Computed values

TiTaNiGa5 in #123 was studied in TM, where its magnetization M equals 0.13 Bohr magnetons per atom.
Rb2CrCl2Br2 in I4/mmm (spins alternating (110) planes) was studied in GGA-PBEsol, where its magnetization M equals 0.00 Bohr magnetons per atom.